Calculated properties

crystal & case & theory & remark & result \\
\hline
pair of neutral Mg and Ca atoms in vacuum & lowest state found, classical two-body scattering using the repulsive portion of V(R), COM collision energy & scalar-relativistic PBE0 & not checked against measurements & momentum-transfer cross section (at 100 eV) 3.24 Å²; momentum-transfer cross section (at 300 eV) 1.62 Å²; momentum-transfer cross section (at 1000 eV) 0.722 Å²; momentum-transfer cross section (at 3000 eV) 0.305 Å² \\
pair of neutral Ag and Tl atoms in vacuum & lowest state found, classical two-body scattering using the repulsive portion of V(R), COM collision energy & scalar-relativistic MP2 & not checked against measurements & momentum-transfer cross section (at 100 eV) 5.81 Å²; momentum-transfer cross section (at 300 eV) 3.81 Å² \\
an isolated pair of neutral Sr and Hg atoms & lowest electronic state found, classical scattering by the repulsive part of the potential, by centre-of-mass energy & scalar-relativistic r2SCAN & not checked against measurements & momentum-transfer cross section (at 100 eV) 5.42 Å²; momentum-transfer cross section (at 300 eV) 3.46 Å²; momentum-transfer cross section (at 1000 eV) 1.99 Å²; momentum-transfer cross section (at 3000 eV) 1.09 Å² \\
an isolated pair of neutral K and Sb atoms & lowest electronic state found, classical scattering by the repulsive part of the potential, by centre-of-mass energy & scalar-relativistic ωB97M-V & not checked against measurements & momentum-transfer cross section (at 100 eV) 4.80 Å²; momentum-transfer cross section (at 300 eV) 2.82 Å²; momentum-transfer cross section (at 1000 eV) 1.43 Å²; momentum-transfer cross section (at 3000 eV) 0.700 Å² \\
pair of neutral As and Mo atoms in vacuum & lowest state found, classical two-body scattering using the repulsive portion of V(R), COM collision energy & scalar-relativistic PBE0 & not checked against measurements & momentum-transfer cross section (at 100 eV) 4.51 Å²; momentum-transfer cross section (at 300 eV) 2.80 Å²; momentum-transfer cross section (at 1000 eV) 1.49 Å²; momentum-transfer cross section (at 3000 eV) 0.803 Å² \\
pair of neutral Br and Pt atoms in vacuum & lowest state found, classical two-body scattering using the repulsive portion of V(R), COM collision energy & scalar-relativistic CCSD(T) & not checked against measurements & momentum-transfer cross section (at 100 eV) 4.85 Å²; momentum-transfer cross section (at 300 eV) 3.22 Å²; momentum-transfer cross section (at 1000 eV) 1.85 Å²; momentum-transfer cross section (at 3000 eV) 1.02 Å² \\
an isolated pair of neutral Fe and Sb atoms & lowest electronic state found, classical scattering by the repulsive part of the potential, by centre-of-mass energy & scalar-relativistic r2SCAN & not checked against measurements & momentum-transfer cross section (at 100 eV) 4.45 Å²; momentum-transfer cross section (at 300 eV) 2.79 Å²; momentum-transfer cross section (at 1000 eV) 1.48 Å²; momentum-transfer cross section (at 3000 eV) 0.785 Å² \\
pair of neutral Zn and Ba atoms in vacuum & lowest state found, classical two-body scattering using the repulsive portion of V(R), COM collision energy & scalar-relativistic MP2 & not checked against measurements & momentum-transfer cross section (at 100 eV) 4.66 Å²; momentum-transfer cross section (at 300 eV) 2.91 Å²; momentum-transfer cross section (at 1000 eV) 1.64 Å²; momentum-transfer cross section (at 3000 eV) 0.864 Å² \\